Calculated properties

Calculations on C substituting for O neighboring La substituting for Zr in m-zirconium oxide (charge 0, spin 1/2, on the O site with 4 Zr at a mean 2.21 Å, about C1 symmetry, nucleus: Zr with 6 O at 2.02 to 2.39 Å and 1 C at 2.15 Å, 2.15 Å from the atom with the most spin) with PBEsol on HSE06 geometries (remark: the isotropic part lacks core polarization) yield an axial hyperfine parameter b of ⁹¹Zr (defined by A∥ = a + 2b) of -1.42 MHz.
Calculations on F on O's site next to Sc on Hf's site in HfZrO4 (Pc) (polar orthorhombic phase, Hf and Zr in alternate (001) planes, charge -1, spin 1/2, on the O site with 2 Hf and 1 Zr at a mean 2.11 Å, about C1 symmetry, nucleus: Zr with 7 O at 2.02 to 2.30 Å, 3.52 Å from the atom with the most spin) with r2SCAN on HSE06 geometries (remark: hardly checked against measurements for such a metal; the orbital term is left out, and may be large; the isotropic part lacks core polarization; in a test radical the isotropic part was over 25% off the all-electron value) yield an axial hyperfine parameter b of ⁹¹Zr (defined by A∥ = a + 2b) of 0.50 MHz.
With PBEsol on HSE06 geometries, we obtain for C substituting for Si neighboring Zr substituting for Si in α-quartz silicon(IV) oxide (P3₂21, #154) (charge -1, spin 1/2, about C1 symmetry, nucleus: Zr with 5 O at 1.94 to 2.13 Å, part of the defect, 3.04 Å from the atom with the most spin) (remark: a lower, rearranged state exists; the isotropic part lacks core polarization) an axial hyperfine parameter b of ⁹¹Zr (defined by A∥ = a + 2b) of -3.63 MHz.